{"formula": "Ni8AuAgSn2", "sg": "P3m1", "xc": "MACE-MPA-0 (machine-learned potential)", "remark": "without LO-TO splitting", "maximum zone-center phonon frequency (no LO-TO splitting) [1/cm]": 209}
{"formula": "PbBi2HfO6", "sg": "R3", "xc": "MACE-MPA-0+D3(BJ) (machine-learned potential)", "shear modulus (VRH average) [GPa]": 16.36, "aggregate Young's modulus Y (VRH) [GPa]": 45.99, "second-order elastic constant C11 [GPa]": 150.6, "second-order elastic constant C12 [GPa]": 130.8, "second-order elastic constant C13 [GPa]": 54.41, "second-order elastic constant C33 [GPa]": 70.15}
{"formula": "NaPbLaBr6", "sg": "P3", "xc": "AM05", "average volume per atom [Å^3/atom]": 28.9}
{"formula": "CsKUBr6", "sg": "F-43m", "xc": "HISS", "total magnetic moment per atom [μB per atom]": 0.22}
{"formula": "CaYSe2", "sg": "R-3m", "case": "+1.5% biaxial strain in the (0001) plane", "xc": "PBEsol", "electronic density of states near the Fermi level (within about 0.2 eV) [states/eV per atom]": 0.377, "mean Fermi speed [10⁵ m/s]": 6.213, "strain energy per atom [meV atom⁻¹]": 3.278, "mean biaxial stress (tension positive) [GPa]": 1.565}
{"formula": "TiCo6Ge6", "sg": "P6/mmm", "xc": "r2SCAN", "calculated VBM–CBM gap [eV]": 0.00}
{"formula": "Hf4Zr2InBi2", "sg": "Amm2", "xc": "r2SCAN", "density [g/cm3]": 11.41, "nearest-neighbor distance averaged over all atoms [Å]": 2.923, "lattice parameter a [Å]": 4.052, "b [Å]": 13.31, "length of lattice vector c [Å]": 7.715, "mean distance d_avg of the 9 nearest atoms from the In site [Å]": 2.886}
{"formula": "B7N3P3As", "sg": "Imm2", "case": "+2.4% uniaxial strain along [001], other dimensions held", "xc": "LDA", "calculated VBM–CBM gap [eV]": 0.46}
{"formula": "Ag5SbO4S", "sg": "P4/nmm", "xc": "WC", "electronic density of states near the Fermi level (within about 0.4 eV) [states/eV per atom]": 0.151}
{"formula": "Sc4Ag2MgAl", "sg": "R-3m", "xc": "PET-OMat-S (machine-learned potential)", "shear modulus (VRH average) [GPa]": 25.64, "aggregate Young's modulus Y (VRH) [GPa]": 68.36, "second-order elastic constant C11 [GPa]": 122.4, "second-order elastic constant C12 [GPa]": 48.99, "second-order elastic constant C13 [GPa]": 34.51, "second-order elastic constant C33 [GPa]": 133.2}
{"formula": "Cs2SrSnGeTe4", "sg": "Cm", "case": "on the lattice of Cs2SrSnGeSe4", "xc": "PBEsol", "conduction-band effective mass [m0]": 0.28}
{"formula": "Cs2MnI6", "sg": "Fm-3m", "xc": "SevenNet-l3i5 (machine-learned potential)", "shear modulus (VRH average) [GPa]": 2.03, "aggregate Young's modulus Y (VRH) [GPa]": 5.36, "second-order elastic constant C11 [GPa]": 7.17, "second-order elastic constant C12 [GPa]": 3.86, "second-order elastic constant C44 [GPa]": 2.33, "Voigt-Reuss-Hill Poisson ratio ν_VRH": 0.320}
{"formula": "TaWMo2Co12", "sg": "P-6m2", "case": "ε_biax = +2% in the (0001) plane", "xc": "MACE-MPA-0 (machine-learned potential)", "strain energy per atom [meV atom⁻¹]": 13.35, "mean biaxial stress (tension positive) [GPa]": 8.746}
{"formula": "In2ScAlO6", "sg": "C2/m", "xc": "SevenNet-0+D3(BJ) (machine-learned potential)", "remark": "without LO-TO splitting", "maximum zone-center phonon frequency (no LO-TO splitting) [1/cm]": 677}
{"formula": "Fe6GaTl", "sg": "P4/mmm", "case": "+0.75% biaxial strain in the (001) plane", "xc": "PBEsol", "strain energy per atom [meV atom⁻¹]": 0.553, "mean biaxial stress (tension positive) [GPa]": 1.026}
{"formula": "ordered Ta3Te1.5S0.5", "sg": "Amm2", "xc": "rev-vdW-DF2", "average volume per atom [Å^3/atom]": 21.7}
{"formula": "Zr3O", "sg": "P6322", "xc": "revTPSS", "electronic density of states near the Fermi level (within about 0.2 eV) [states/eV per atom]": 0.704}
{"formula": "La3LuBiSb3", "sg": "Amm2", "case": "+1.5% biaxial strain in the (001) plane", "xc": "r2SCAN", "lattice parameter a [Å]": 4.648, "b [Å]": 13.14, "length of lattice vector c [Å]": 9.049, "density [g/cm3]": 7.006, "nearest-neighbor distance averaged over all atoms [Å]": 3.210, "shortest Bi nearest-neighbour distance [Å]": 3.190}
{"formula": "C30H36Br2N2S4", "sg": "P-1", "xc": "HSE06+D3", "conduction-band effective mass [m0]": 2.01}
{"formula": "Mg2TiPb", "sg": "P4/mmm", "case": "same cell size and shape as Mg2TiHg", "xc": "r2SCAN", "nearest-neighbor distance averaged over all atoms [Å]": 2.963, "mean distance d_avg of the 12 nearest atoms from the Pb site [Å]": 3.001}
{"formula": "Zr2CoPtSi2", "sg": "C2/m", "xc": "PBEsol", "compression modulus [GPa]": 195}
{"formula": "Ba2SrHf3O9", "sg": "P4/mmm", "case": "external pressure of 6 GPa", "xc": "rev-vdW-DF2", "calculated direct band gap [eV]": 4.060}
{"formula": "MnIn12", "sg": "Im-3", "case": "at 3 GPa", "xc": "MS-PBEl", "reflectance at 589 nm [%]": 84.85, "RI at 589 nm": 1.648, "extinction coefficient at 589 nm": 6.041, "RI at 193 nm": 0.207, "extinction coefficient at 193 nm": 1.917}
{"formula": "HfWSe4", "sg": "P2/m", "xc": "TASK", "calculated VBM–CBM gap [eV]": 0.00}